Ba4SrIn [P4/mmm, no. 123] / r2SCAN meta-GGA / bare plasma frequency ωpl 1.66 eV / Fermi-surface rms average of vF 3.87 ×10⁵ m/s / ρ0λ product 79.0 ×10⁻¹⁶ Ω m² / lowest Drude plasma frequency 0.07 eV / max. plasma freq. 2.03 eV / ρλ product along the best axis 52.7 ×10⁻¹⁶ Ω m²
Y2PtGe [P21/m, no. 11] / r2SCAN meta-GGA / formation energy from the elements -1.20 eV atom⁻¹
YSc2HfN4 [P2/m, no. 10] / r2SCAN meta-GGA / electron occupation of the 4d subshell per yttrium atom 1.6 / occupied Y 4d band center relative to the Fermi level -4.18 eV / electron occupation of the 3d subshell per scandium atom 1.5 / occupied Sc 3d band center relative to the Fermi level -3.83 eV / electron occupation of the 5d subshell per hafnium atom 2.1 / occupied Hf 5d band center relative to the Fermi level -4.45 eV
Sr4CaYCu4Ga2O14 [C2] / r2SCAN meta-GGA / incompressibility 126 GPa
Ba4Ga4SnSe12 [P-421c, no. 114] / r2SCAN+rVV10 / CBM effective mass 0.95 m_0
AgCm2Cl8 [C2/m, no. 12] / r2SCAN+rVV10 / CBM effective mass 6.60 m_0
CsBaP3 [C2/m, no. 12] / r2SCAN+rVV10 / effective electron mass in the b direction 0.45 m_0 / me* at 15° from a 2.6 m_0 / electron mass 15° off the ab-plane normal 5.8 m_0
KAm(SO4)2 [P-1, no. 2] / r2SCAN shifted to the HSE06 gap / 589 nm refractive index along an indicatrix axis inclined at 28° to b 1.65 / n(589 nm) at 50° from c 1.67 / RI at 589 nm (vibration direction 39° from a) 1.69
Pu2BrCl5 [Pm] / r2SCAN+U / Vzz at the Br nucleus -8.49 ×10²¹ V/m² / electric field gradient asymmetry η at the bromine nucleus 0.76 / Br quadrupolar coupling magnitude 63.3 MHz / max. NQR freq. (Br) 34.6 MHz
(ClO2)RuF6 [P2/c] / r2SCAN+rVV10 / maximum integrated spin magnetization within an atomic sphere 1.57 Bohr magnetons
Ag2MoCl6 [P-1, no. 2] / r2SCAN+U+rVV10 / Bader volume averaged over Ag sites 20.7 Å^3 / Bader volume averaged over Mo sites 12.3 Å^3 / Bader volume averaged over Cl sites 25.6 Å^3
Na2PaTiS4 [P2/m] / r2SCAN meta-GGA / distance between the nearest titanium and sulfur atoms 2.61 Å / distance between the nearest protactinium and sulfur atoms 2.70 Å / distance between the nearest sodium and sulfur atoms 2.81 Å